Calculations on S$_3$SeZn$_4$ (Cm, #8) with PET-OMat-S (machine-learned potential) yield a volume per atom of 21.0 Å3/atom.
With LDA, we obtain for BaCu$_2$Mg (R-3m, #166) a volume per atom of 22.9 Å3/atom.